Relaxed structures from a DFT study of interstitial F at the coincidence interface of Al-terminated θ-CuAl2(001) with N-terminated WC-type TaN(0001)

They can include metastable forms and reference structures, such as a clean host or a free molecule. Learned potentials proposed many of the starting structures, and made any amorphous part.

A slab (Al70Cu35FN60Ta45), relaxed in r2SCAN with the first 48 atoms held:
211
Lattice="6.0007 6.0007 0 -12.0015 6.0007 0 0 0 35.67" pbc="T T F"
Ta 0.441 1.294 13.439
Ta 2.414 3.296 13.401
Ta -6.003 5.741 13.444
Ta -8.792 6.501 13.379
Ta -3.972 7.672 13.428
Ta -4.737 10.483 13.443
Ta -2.379 2.1 13.466
Ta -5.167 2.895 13.484
Ta -0.363 4.107 13.478
Ta -3.17 4.881 13.535
Ta 4.445 5.267 13.467
Ta 1.62 6.073 13.479
Ta -1.151 6.881 13.515
Ta -6.811 8.509 13.485
Ta -2.006 9.705 13.464
N 0.851 2.896 14.829
N -1.916 3.66 14.823
N -4.884 4.519 14.79
N -7.643 5.353 14.808
N 0.045 5.705 14.819
N -10.351 6.089 14.806
N -2.757 6.54 14.824
N -5.588 7.357 14.766
N 2.057 7.645 14.844
N -8.462 8.091 14.787
N -3.585 9.213 14.848
N -1.157 0.886 14.882
N 2.834 4.846 14.869
N -6.291 10.122 14.871
N -0.752 8.518 15.038
Al -6.489 4.3 15.822
Al -5.239 8.851 15.843
Al -0.708 2.571 15.868
Al 3.184 6.413 15.864
Al -8.789 6.513 15.942
Al -2.411 8.03 15.896
Al -5.866 11.696 15.854
Al 2.431 3.262 15.98
Cu -4.394 6.072 15.993
Al 0.871 7.958 16.275
Cu -2.256 4.601 16.615
Al 0.235 5.35 16.665
Al -6.303 6.619 17.544
Al -4.516 4.263 17.617
Cu -1.063 0.654 17.703
Cu -2.762 2.56 17.84
Cu -3.429 9.233 17.809
Cu -8.434 8.206 17.868
N -1.25 0.968 6.515
N 0.751 2.969 6.51
N -2.046 3.766 6.535
N -4.841 4.563 6.535
N 2.753 4.971 6.513
N -7.643 5.363 6.508
N -0.045 5.766 6.534
N -10.449 6.167 6.499
N -2.842 6.563 6.536
N -5.645 7.365 6.512
N 1.955 7.767 6.533
N -8.447 8.169 6.498
N -0.841 8.562 6.533
N -3.644 9.365 6.512
N -6.45 10.17 6.506
Ta 0.403 1.316 7.564
Ta -2.394 2.115 7.592
Ta -5.192 2.912 7.6
Ta 2.405 3.318 7.561
Ta -0.393 4.114 7.589
Ta -3.191 4.912 7.605
Ta 4.405 5.317 7.573
Ta -5.994 5.714 7.578
Ta 1.607 6.115 7.591
Ta -8.796 6.516 7.553
Ta -1.191 6.912 7.602
Ta -3.994 7.715 7.578
Ta -6.795 8.516 7.566
Ta -1.993 9.714 7.578
Ta -4.796 10.516 7.564
N -1.177 0.893 9.141
N 0.822 2.896 9.135
N 2.827 4.899 9.139
N -7.568 5.285 9.136
N -10.377 6.09 9.124
N -5.571 7.291 9.14
N -8.372 8.095 9.125
N -3.567 9.287 9.14
N -6.373 10.092 9.134
N -1.975 3.694 9.162
N -4.768 4.488 9.163
N 0.027 5.695 9.161
N -2.765 6.486 9.165
N 2.027 7.694 9.161
N -0.768 8.487 9.162
Ta 0.423 1.292 10.541
Ta 2.426 3.294 10.534
Ta -8.775 6.49 10.525
Ta -6.774 8.494 10.546
Ta -4.773 10.489 10.542
Ta -2.374 2.093 10.57
Ta -5.172 2.892 10.581
Ta -0.375 4.093 10.568
Ta -3.172 4.889 10.588
Ta 4.429 5.293 10.554
Ta -5.972 5.692 10.555
Ta 1.628 6.094 10.569
Ta -1.17 6.891 10.585
Ta -3.97 7.686 10.554
Ta -1.968 9.687 10.557
N -1.175 0.89 11.993
N 0.82 2.891 11.978
N -1.98 3.698 12.025
N -4.779 4.498 12.026
N 2.835 4.899 11.992
N -7.58 5.293 11.98
N 0.025 5.701 12.018
N -10.387 6.095 11.968
N -2.764 6.479 12.026
N -5.59 7.309 11.982
N 2.022 7.7 12.018
N -8.379 8.103 11.964
N -0.774 8.499 12.023
N -3.571 9.291 11.986
N -6.373 10.095 11.997
Cu -10.679 7.269 17.736
Cu 2.158 6.405 18.085
Cu -0.399 3.392 18.165
Cu -6.939 3.856 18.218
Cu -6.054 9.081 18.198
Cu -3.793 6.678 18.254
Al -8.787 5.524 18.502
Al 3.88 4.612 18.886
Al -2.343 4.745 19.234
Al -1.689 7.637 19.225
Al -5.498 11.413 19.306
Al 0.293 5.655 19.529
Al 1.725 2.982 19.573
Al -4.406 2.533 19.724
Al -1.503 1.476 19.807
Al -5.556 5.419 19.817
Al -7.295 7.436 19.894
Al -4.343 8.581 19.926
Cu -9.599 6.645 20.517
Cu -0.545 3.577 20.623
Cu 2.422 6.37 20.608
Cu -6.53 3.332 20.699
Cu -6.48 9.543 20.708
Cu -3.496 6.404 20.753
Al -7.605 5.418 21.735
Al 0.396 1.46 21.824
Al 4.444 5.48 21.805
Al -2.66 2.514 21.944
Al 1.467 4.484 21.946
Al -1.479 5.565 21.924
Al -4.435 10.455 21.856
Al -4.505 4.374 22.035
Al -5.616 7.346 22.021
Al 0.434 7.403 22.005
Al -2.527 8.453 21.966
Al -8.667 8.599 21.953
Cu -0.559 3.486 23.012
Cu -9.615 6.462 23.07
Cu -6.55 3.431 23.172
Cu -3.522 6.483 23.218
Cu 2.452 6.474 23.156
Cu -6.559 9.432 23.186
Al -5.796 11.61 23.931
Al -2.647 4.338 24.118
Al -8.555 4.443 24.095
Al -1.6 1.587 24.211
Al 3.359 4.407 24.228
Al -5.642 5.543 24.232
Al 0.419 5.495 24.209
Al -7.638 7.398 24.167
Al -4.454 8.585 24.191
Al 1.434 2.508 24.262
Al -4.64 2.454 24.445
Al -1.526 7.441 24.522
Cu -0.547 3.573 25.467
Cu -6.714 3.613 25.652
Al -9.82 6.137 25.664
Cu -3.752 6.786 25.714
Al -6.512 9.499 25.745
Al 2.557 6.477 25.948
Cu -2.769 2.852 26.228
Cu 1.764 4.178 26.27
Al 5.329 6.241 26.336
Cu -8.64 8.285 26.395
Al -2.061 5.268 26.504
Al -7.003 6.246 26.478
Al -4.664 4.626 26.642
Cu 0.194 6.06 26.613
Al -3.251 9.502 26.585
Cu 0.941 1.938 26.729
Cu -1.557 7.732 27.177
Cu -5.214 8.038 27.306
Cu 1.123 8.231 27.423
Al 3.822 4.627 27.741
Al -0.534 3.509 27.949
Al -5.435 10.354 28.129
Al -6.89 3.881 28.155
Al -9.139 6.183 28.294
Al -3.515 6.672 28.39
Al -2.47 1.392 28.476
Al 1.553 5.618 28.672
Al -7.298 8.323 28.662
Al 2.062 2.888 28.755
Al -3.164 3.932 28.758
Al 0.163 0.876 28.864
Al -1.099 5.973 28.895
Al -5.99 6.125 29.064
F 0.3 6.143 30.011

A slab (Al70Cu35FN60Ta45), relaxed in r2SCAN with the first 48 atoms held:
211
Lattice="6.0007 6.0007 0 -12.0015 6.0007 0 0 0 35.67" pbc="T T F"
Ta 0.441 1.294 13.439
Ta 2.414 3.296 13.401
Ta -6.003 5.741 13.444
Ta -8.792 6.501 13.379
Ta -3.972 7.672 13.428
Ta -4.737 10.483 13.443
Ta -2.379 2.1 13.466
Ta -5.167 2.895 13.484
Ta -0.363 4.107 13.478
Ta -3.17 4.881 13.535
Ta 4.445 5.267 13.467
Ta 1.62 6.073 13.479
Ta -1.151 6.881 13.515
Ta -6.811 8.509 13.485
Ta -2.006 9.705 13.464
N 0.851 2.896 14.829
N -1.916 3.66 14.823
N -4.884 4.519 14.79
N -7.643 5.353 14.808
N 0.045 5.705 14.819
N -10.351 6.089 14.806
N -2.757 6.54 14.824
N -5.588 7.357 14.766
N 2.057 7.645 14.844
N -8.462 8.091 14.787
N -3.585 9.213 14.848
N -1.157 0.886 14.882
N 2.834 4.846 14.869
N -6.291 10.122 14.871
N -0.752 8.518 15.038
Al -6.489 4.3 15.822
Al -5.239 8.851 15.843
Al -0.708 2.571 15.868
Al 3.184 6.413 15.864
Al -8.789 6.513 15.942
Al -2.411 8.03 15.896
Al -5.866 11.696 15.854
Al 2.431 3.262 15.98
Cu -4.394 6.072 15.993
Al 0.871 7.958 16.275
Cu -2.256 4.601 16.615
Al 0.235 5.35 16.665
Al -6.303 6.619 17.544
Al -4.516 4.263 17.617
Cu -1.063 0.654 17.703
Cu -2.762 2.56 17.84
Cu -3.429 9.233 17.809
Cu -8.434 8.206 17.868
N -1.25 0.968 6.515
N 0.751 2.969 6.51
N -2.046 3.766 6.535
N -4.841 4.563 6.535
N 2.753 4.971 6.513
N -7.643 5.363 6.508
N -0.045 5.766 6.534
N -10.449 6.167 6.499
N -2.842 6.563 6.536
N -5.645 7.365 6.512
N 1.955 7.767 6.533
N -8.447 8.169 6.498
N -0.841 8.562 6.533
N -3.644 9.365 6.512
N -6.45 10.17 6.506
Ta 0.403 1.316 7.564
Ta -2.394 2.114 7.592
Ta -5.192 2.912 7.6
Ta 2.405 3.317 7.561
Ta -0.394 4.114 7.589
Ta -3.191 4.912 7.605
Ta 4.405 5.317 7.573
Ta -5.994 5.714 7.578
Ta 1.607 6.115 7.591
Ta -8.796 6.516 7.553
Ta -1.191 6.912 7.602
Ta -3.994 7.715 7.578
Ta -6.795 8.516 7.566
Ta -1.993 9.714 7.578
Ta -4.796 10.516 7.564
N -1.177 0.893 9.141
N 0.822 2.896 9.135
N 2.827 4.899 9.139
N -7.568 5.285 9.136
N -10.377 6.09 9.124
N -5.571 7.291 9.14
N -8.372 8.095 9.125
N -3.567 9.287 9.14
N -6.373 10.092 9.134
N -1.975 3.694 9.162
N -4.768 4.488 9.163
N 0.027 5.695 9.161
N -2.766 6.486 9.165
N 2.027 7.694 9.161
N -0.768 8.487 9.162
Ta 0.423 1.292 10.542
Ta 2.426 3.294 10.535
Ta -8.775 6.49 10.525
Ta -6.774 8.494 10.546
Ta -4.773 10.489 10.542
Ta -2.374 2.093 10.57
Ta -5.172 2.892 10.581
Ta -0.375 4.093 10.568
Ta -3.172 4.889 10.588
Ta 4.429 5.293 10.554
Ta -5.972 5.692 10.555
Ta 1.628 6.094 10.569
Ta -1.17 6.891 10.585
Ta -3.97 7.686 10.554
Ta -1.968 9.687 10.557
N -1.175 0.89 11.993
N 0.82 2.891 11.978
N -1.98 3.698 12.025
N -4.779 4.498 12.026
N 2.834 4.899 11.992
N -7.58 5.293 11.98
N 0.025 5.701 12.019
N -10.387 6.095 11.968
N -2.763 6.479 12.026
N -5.59 7.309 11.982
N 2.022 7.7 12.018
N -8.379 8.103 11.964
N -0.774 8.499 12.023
N -3.571 9.29 11.986
N -6.374 10.095 11.997
Cu -10.681 7.283 17.737
Cu 2.161 6.397 18.083
Cu -0.383 3.389 18.163
Cu -6.931 3.864 18.21
Cu -3.795 6.683 18.238
Cu -6.063 9.101 18.195
Al -8.782 5.525 18.517
Al 3.885 4.615 18.91
Al -2.339 4.726 19.223
Al -1.689 7.644 19.189
Al -5.487 11.421 19.324
Al 0.287 5.65 19.521
Al 1.739 2.973 19.616
Al -4.415 2.507 19.699
Al -1.486 1.478 19.812
Al -5.573 5.441 19.804
Al -7.304 7.455 19.908
Al -4.374 8.586 19.925
Cu -9.59 6.634 20.549
Cu -0.529 3.574 20.627
Cu 2.431 6.322 20.596
Cu -6.534 3.345 20.654
Cu -3.494 6.397 20.703
Cu -6.487 9.557 20.727
Al -7.617 5.442 21.792
Al 4.497 5.511 21.834
Al 0.427 1.469 21.867
Al -2.663 2.538 21.914
Al -1.496 5.526 21.901
Al -2.563 8.493 21.909
Al -4.475 10.485 21.93
Al -4.51 4.362 22.003
Al 1.477 4.435 21.989
Al -5.649 7.368 22.045
Al 0.405 7.397 21.956
Al -8.603 8.565 22.039
Cu -0.558 3.492 23.044
Cu -6.59 3.473 23.085
Cu -9.577 6.487 23.128
Cu -3.549 6.455 23.098
Cu 2.402 6.451 23.121
Cu -6.515 9.484 23.252
Al -1.585 1.516 24.055
Al 3.397 4.411 24.136
Al -5.689 11.644 24.143
Al -2.625 4.384 24.183
Al -8.597 4.48 24.188
Al 0.321 5.505 24.248
Al -4.489 8.499 24.242
Al -4.628 2.471 24.317
Al 1.472 2.471 24.339
Al -5.603 5.481 24.303
Al -7.568 7.39 24.327
Al -1.591 7.476 24.278
Cu -0.509 3.465 25.544
Cu -3.552 6.492 25.541
Cu -6.66 3.411 25.564
Al 2.53 6.358 25.811
Cu -2.804 2.688 26.044
Al -6.502 9.742 25.984
Al -10.022 5.978 26.235
Cu -5.742 7.338 26.253
Al -0.71 1.032 26.431
Cu 2.986 4.12 26.535
Al -3.109 9.157 26.454
Al -7.355 5.458 26.625
Cu -8.215 7.789 26.74
Cu 1.333 2.359 26.85
Al -4.707 4.489 26.767
Al -2.044 5.001 26.775
Cu 0.405 5.45 26.778
Cu -1.437 7.387 26.832
Cu 0.986 7.962 26.962
Al -3.67 6.977 28.066
Al -0.416 3.478 28.293
Al 4.675 5.14 28.307
Al -2.718 1.865 28.429
Al -4.645 10.27 28.354
Al 2.001 5.433 28.645
Al -6.43 8.3 28.55
Al 0.683 0.907 28.792
Al 2.844 2.917 28.853
Al -8.596 6.248 28.875
Al -5.842 5.638 29.039
Al -0.732 6.303 28.959
Al -5.122 3.059 29.166
Al -2.861 4.628 29.359
F -0.162 7.798 29.994

A slab (Al70Cu35FN60Ta45), relaxed in r2SCAN with the first 48 atoms held:
211
Lattice="6.0007 6.0007 0 -12.0015 6.0007 0 0 0 35.67" pbc="T T F"
Ta 0.441 1.294 13.439
Ta 2.414 3.296 13.401
Ta -6.003 5.741 13.444
Ta -8.792 6.501 13.379
Ta -3.972 7.672 13.428
Ta -4.737 10.483 13.443
Ta -2.379 2.1 13.466
Ta -5.167 2.895 13.484
Ta -0.363 4.107 13.478
Ta -3.17 4.881 13.535
Ta 4.445 5.267 13.467
Ta 1.62 6.073 13.479
Ta -1.151 6.881 13.515
Ta -6.811 8.509 13.485
Ta -2.006 9.705 13.464
N 0.851 2.896 14.829
N -1.916 3.66 14.823
N -4.884 4.519 14.79
N -7.643 5.353 14.808
N 0.045 5.705 14.819
N -10.351 6.089 14.806
N -2.757 6.54 14.824
N -5.588 7.357 14.766
N 2.057 7.645 14.844
N -8.462 8.091 14.787
N -3.585 9.213 14.848
N -1.157 0.886 14.882
N 2.834 4.846 14.869
N -6.291 10.122 14.871
N -0.752 8.518 15.038
Al -6.489 4.3 15.822
Al -5.239 8.851 15.843
Al -0.708 2.571 15.868
Al 3.184 6.413 15.864
Al -8.789 6.513 15.942
Al -2.411 8.03 15.896
Al -5.866 11.696 15.854
Al 2.431 3.262 15.98
Cu -4.394 6.072 15.993
Al 0.871 7.958 16.275
Cu -2.256 4.601 16.615
Al 0.235 5.35 16.665
Al -6.303 6.619 17.544
Al -4.516 4.263 17.617
Cu -1.063 0.654 17.703
Cu -2.762 2.56 17.84
Cu -3.429 9.233 17.809
Cu -8.434 8.206 17.868
N -1.25 0.968 6.515
N 0.751 2.969 6.51
N -2.046 3.766 6.535
N -4.841 4.563 6.535
N 2.753 4.971 6.513
N -7.643 5.363 6.508
N -0.045 5.766 6.534
N -10.449 6.167 6.499
N -2.842 6.563 6.536
N -5.645 7.365 6.512
N 1.955 7.767 6.533
N -8.447 8.169 6.498
N -0.841 8.562 6.533
N -3.644 9.365 6.512
N -6.45 10.17 6.506
Ta 0.403 1.316 7.565
Ta -2.394 2.114 7.592
Ta -5.192 2.912 7.6
Ta 2.405 3.318 7.561
Ta -0.393 4.114 7.589
Ta -3.191 4.912 7.605
Ta 4.405 5.317 7.573
Ta -5.994 5.714 7.578
Ta 1.607 6.115 7.591
Ta -8.796 6.516 7.553
Ta -1.191 6.912 7.603
Ta -3.994 7.715 7.579
Ta -6.795 8.516 7.566
Ta -1.993 9.714 7.578
Ta -4.796 10.516 7.564
N -1.177 0.893 9.141
N 0.822 2.896 9.135
N 2.827 4.899 9.14
N -7.568 5.285 9.136
N -10.377 6.09 9.124
N -5.571 7.291 9.14
N -8.372 8.095 9.125
N -3.567 9.287 9.14
N -6.373 10.092 9.134
N -1.975 3.694 9.162
N -4.768 4.488 9.163
N 0.027 5.695 9.161
N -2.766 6.486 9.165
N 2.027 7.694 9.161
N -0.768 8.487 9.162
Ta 0.423 1.292 10.542
Ta 2.426 3.294 10.535
Ta -8.775 6.49 10.525
Ta -6.774 8.494 10.547
Ta -4.773 10.489 10.542
Ta -2.374 2.093 10.571
Ta -5.172 2.892 10.581
Ta -0.375 4.093 10.568
Ta -3.172 4.889 10.588
Ta 4.429 5.293 10.554
Ta -5.972 5.692 10.555
Ta 1.628 6.094 10.569
Ta -1.17 6.891 10.585
Ta -3.97 7.686 10.554
Ta -1.968 9.687 10.557
N -1.175 0.89 11.993
N 0.82 2.891 11.978
N -1.98 3.698 12.025
N -4.779 4.498 12.026
N 2.835 4.899 11.992
N -7.58 5.293 11.98
N 0.025 5.701 12.019
N -10.387 6.095 11.968
N -2.763 6.479 12.026
N -5.59 7.309 11.982
N 2.022 7.7 12.018
N -8.379 8.103 11.964
N -0.774 8.499 12.023
N -3.571 9.29 11.986
N -6.374 10.095 11.997
Cu -10.681 7.289 17.745
Cu 2.161 6.396 18.094
Cu -0.39 3.388 18.165
Cu -6.93 3.861 18.204
Cu -3.796 6.687 18.24
Cu -6.064 9.104 18.191
Al -8.78 5.522 18.506
Al 3.888 4.614 18.898
Al -2.344 4.732 19.221
Al -1.689 7.649 19.198
Al -5.494 11.423 19.319
Al 0.273 5.655 19.534
Al 1.734 3.002 19.609
Al -4.403 2.488 19.705
Al -1.519 1.456 19.816
Al -5.57 5.444 19.799
Al -7.297 7.462 19.9
Al -4.375 8.597 19.925
Cu -9.594 6.646 20.513
Cu -6.516 3.343 20.649
Cu -0.551 3.563 20.627
Cu 2.417 6.295 20.627
Cu -3.495 6.406 20.701
Cu -6.492 9.561 20.732
Al 0.416 1.457 21.831
Al -7.61 5.438 21.753
Al -2.685 2.512 21.933
Al -1.501 5.522 21.907
Al 4.472 5.485 21.878
Al -2.548 8.502 21.898
Al -4.477 10.472 21.915
Al -4.502 4.375 21.994
Al 1.457 4.419 22.026
Al -5.65 7.377 22.043
Al 0.409 7.385 21.97
Al -8.61 8.577 22.028
Cu -0.585 3.475 23.034
Cu -6.566 3.481 23.084
Cu -9.573 6.472 23.061
Cu -3.542 6.466 23.093
Cu 2.4 6.415 23.168
Cu -6.528 9.487 23.269
Al -1.587 1.501 24.075
Al -8.575 4.506 24.148
Al -5.663 11.642 24.128
Al 3.365 4.322 24.247
Al -2.632 4.385 24.205
Al -1.556 7.48 24.244
Al -4.473 8.517 24.227
Al 1.431 2.402 24.295
Al -4.592 2.472 24.326
Al -5.559 5.485 24.315
Al 0.302 5.483 24.309
Al -7.579 7.378 24.293
Cu -0.534 3.422 25.5
Cu -3.533 6.532 25.542
Cu -6.602 3.447 25.557
Al 2.521 6.364 25.78
Al -6.445 9.769 25.999
Cu -2.768 2.678 26.189
Al -9.983 6.04 26.224
Cu -5.726 7.374 26.244
Al -0.675 0.946 26.415
Al -3.092 9.254 26.399
Al -7.331 5.536 26.563
Al -1.959 5.081 26.734
Cu -8.209 7.851 26.665
Cu 1.354 2.466 26.827
Cu 3.103 4.268 26.773
Al -4.606 4.477 26.798
Cu -1.453 7.434 26.776
Cu 0.574 5.19 26.878
Cu 0.97 7.886 26.951
Al -3.733 7.149 28.027
Al -0.678 3.232 28.125
Al -0.733 9.289 28.224
Al 4.867 5.093 28.371
Al -4.526 10.218 28.381
Al -6.461 8.278 28.548
Al 0.788 0.895 28.744
Al -3.139 2.213 28.682
Al 2.848 2.851 28.825
Al 2.071 5.655 28.773
Al -8.529 6.204 28.898
Al -0.689 6.235 28.855
Al -5.785 5.66 29.032
Al -3.038 4.801 29.301
F 2.173 4.138 29.925

A slab (Al70Cu35FN60Ta45), relaxed in r2SCAN with the first 48 atoms held:
211
Lattice="6.0007 6.0007 0 -12.0015 6.0007 0 0 0 35.67" pbc="T T F"
Ta 0.441 1.294 13.439
Ta 2.414 3.296 13.401
Ta -6.003 5.741 13.444
Ta -8.792 6.501 13.379
Ta -3.972 7.672 13.428
Ta -4.737 10.483 13.443
Ta -2.379 2.1 13.466
Ta -5.167 2.895 13.484
Ta -0.363 4.107 13.478
Ta -3.17 4.881 13.535
Ta 4.445 5.267 13.467
Ta 1.62 6.073 13.479
Ta -1.151 6.881 13.515
Ta -6.811 8.509 13.485
Ta -2.006 9.705 13.464
N 0.851 2.896 14.829
N -1.916 3.66 14.823
N -4.884 4.519 14.79
N -7.643 5.353 14.808
N 0.045 5.705 14.819
N -10.351 6.089 14.806
N -2.757 6.54 14.824
N -5.588 7.357 14.766
N 2.057 7.645 14.844
N -8.462 8.091 14.787
N -3.585 9.213 14.848
N -1.157 0.886 14.882
N 2.834 4.846 14.869
N -6.291 10.122 14.871
N -0.752 8.518 15.038
Al -6.489 4.3 15.822
Al -5.239 8.851 15.843
Al -0.708 2.571 15.868
Al 3.184 6.413 15.864
Al -8.789 6.513 15.942
Al -2.411 8.03 15.896
Al -5.866 11.696 15.854
Al 2.431 3.262 15.98
Cu -4.394 6.072 15.993
Al 0.871 7.958 16.275
Cu -2.256 4.601 16.615
Al 0.235 5.35 16.665
Al -6.303 6.619 17.544
Al -4.516 4.263 17.617
Cu -1.063 0.654 17.703
Cu -2.762 2.56 17.84
Cu -3.429 9.233 17.809
Cu -8.434 8.206 17.868
N -1.25 0.968 6.515
N 0.751 2.969 6.51
N -2.046 3.766 6.535
N -4.841 4.563 6.535
N 2.753 4.971 6.513
N -7.643 5.363 6.508
N -0.045 5.766 6.534
N -10.449 6.167 6.499
N -2.842 6.563 6.536
N -5.645 7.365 6.512
N 1.955 7.767 6.533
N -8.447 8.169 6.498
N -0.841 8.562 6.533
N -3.644 9.365 6.512
N -6.45 10.17 6.506
Ta 0.403 1.316 7.564
Ta -2.394 2.115 7.592
Ta -5.192 2.912 7.6
Ta 2.405 3.318 7.561
Ta -0.393 4.114 7.589
Ta -3.191 4.912 7.605
Ta 4.405 5.317 7.573
Ta -5.994 5.714 7.578
Ta 1.607 6.115 7.591
Ta -8.796 6.516 7.553
Ta -1.191 6.912 7.603
Ta -3.994 7.715 7.579
Ta -6.795 8.516 7.566
Ta -1.993 9.714 7.578
Ta -4.796 10.516 7.564
N -1.177 0.893 9.141
N 0.822 2.896 9.135
N 2.827 4.899 9.139
N -7.568 5.285 9.136
N -10.377 6.09 9.124
N -5.571 7.291 9.14
N -8.372 8.095 9.124
N -3.567 9.287 9.14
N -6.373 10.092 9.134
N -1.975 3.694 9.162
N -4.768 4.488 9.163
N 0.027 5.695 9.161
N -2.766 6.486 9.165
N 2.027 7.694 9.161
N -0.768 8.487 9.162
Ta 0.423 1.292 10.541
Ta 2.426 3.294 10.534
Ta -8.775 6.49 10.525
Ta -6.774 8.494 10.546
Ta -4.773 10.489 10.542
Ta -2.374 2.093 10.57
Ta -5.172 2.892 10.581
Ta -0.375 4.093 10.568
Ta -3.172 4.889 10.588
Ta 4.429 5.293 10.554
Ta -5.972 5.692 10.555
Ta 1.628 6.094 10.569
Ta -1.17 6.891 10.585
Ta -3.97 7.686 10.554
Ta -1.968 9.687 10.557
N -1.175 0.89 11.993
N 0.82 2.891 11.977
N -1.98 3.698 12.025
N -4.779 4.498 12.026
N 2.835 4.899 11.992
N -7.58 5.293 11.98
N 0.025 5.701 12.018
N -10.387 6.095 11.968
N -2.764 6.479 12.026
N -5.59 7.309 11.982
N 2.022 7.7 12.018
N -8.379 8.103 11.964
N -0.774 8.499 12.023
N -3.571 9.291 11.986
N -6.373 10.095 11.997
Cu -10.686 7.283 17.72
Cu 2.153 6.397 18.078
Cu -0.386 3.382 18.171
Cu -6.941 3.867 18.21
Cu -3.803 6.681 18.245
Cu -6.061 9.095 18.199
Al -8.798 5.528 18.528
Al 3.873 4.605 18.896
Al -2.344 4.724 19.226
Al -1.691 7.639 19.204
Al -5.5 11.428 19.339
Al 0.283 5.64 19.517
Al 1.734 2.924 19.627
Al -4.432 2.512 19.693
Al -1.488 1.472 19.807
Al -5.587 5.435 19.81
Al -7.328 7.442 19.914
Al -4.357 8.596 19.928
Cu -0.539 3.561 20.635
Cu 2.42 6.338 20.584
Cu -9.592 6.594 20.599
Cu -6.543 3.342 20.67
Cu -3.502 6.396 20.702
Cu -6.486 9.538 20.721
Al -7.617 5.42 21.807
Al 4.478 5.497 21.785
Al 0.42 1.449 21.876
Al -2.668 2.54 21.902
Al -1.5 5.525 21.902
Al -2.551 8.465 21.93
Al -4.47 10.451 21.936
Al -4.519 4.365 22.005
Al 1.461 4.446 21.965
Al -5.646 7.362 22.029
Al 0.399 7.387 21.953
Al -8.646 8.527 22.046
Cu -0.556 3.475 23.041
Cu -6.566 3.433 23.122
Cu -3.551 6.465 23.107
Cu 2.396 6.466 23.107
Cu -9.604 6.437 23.205
Cu -6.554 9.453 23.223
Al -1.651 1.56 24.096
Al -2.654 4.356 24.142
Al 3.36 4.442 24.077
Al -5.809 11.623 24.061
Al -8.582 4.385 24.166
Al 1.505 2.489 24.346
Al -5.606 5.493 24.273
Al 0.359 5.462 24.271
Al -7.56 7.372 24.329
Al -1.55 7.411 24.323
Al -4.54 8.492 24.262
Al -4.605 2.429 24.364
Cu -0.486 3.407 25.52
Cu -6.641 3.389 25.595
Cu -3.578 6.566 25.561
Al -9.953 5.978 25.947
Al 2.552 6.37 25.891
Al -6.665 9.716 25.906
Cu -2.766 2.725 26.229
Al -0.724 0.823 26.372
Cu 2.698 4.031 26.388
Cu -5.732 7.413 26.408
Al -7.353 5.529 26.543
Al -3.179 9.171 26.513
Al -1.97 5.076 26.568
Al -4.65 4.524 26.66
Cu -8.277 7.817 26.721
Cu 1.261 2.119 26.847
Cu 0.44 5.43 26.804
Cu -1.444 7.443 27.005
Cu 1.033 7.951 27.101
Al -0.497 3.361 28.097
Al -3.601 6.806 28.12
Al -6.707 3.424 28.217
Al 4.394 4.988 28.241
Al -4.954 10.326 28.154
Al -2.565 1.562 28.527
Al -8.928 6.276 28.701
Al -6.694 8.337 28.676
Al 2.559 2.99 28.817
Al 0.341 0.889 28.86
Al 1.751 5.541 28.857
Al -1.031 5.921 28.893
Al -3.21 4.119 28.952
Al -5.928 5.806 28.958
F 0.355 6.133 30.035
